Mn2IrRu2PtAl2 in P-4m2; r2SCAN; transverse speed of sound in a polycrystal: 3.208 km/s; elastic Debye temperature: 445.2 K
Ag6InSn in P-6m2; r2SCAN; density of states within about 0.2 eV of the Fermi level: 0.287 states/eV per atom
CoRh2Se2O2 in Imma; PBEsol; energy of formation: -0.42 eV per atom
HgS in Pnma; v2-sregTM (remark: doubtful); mean electron mass: 0.65 electron masses [experimental value: HgS (zinc blende, F-43m): electron mass = 0.05 m_e]